Task: estimate the r2SCAN result for GaAl4P4As [I-4].
Answer: E_f -0.68 eV per atom

Task: estimate the HSE06 result for monoclinic MoWCoNi2Si4 [C2] (C2 ordering, 100% unlike pairs) (remark: doubtful: it includes the strain energy of another functional's geometry).
Answer: E_f 0.00 eV per atom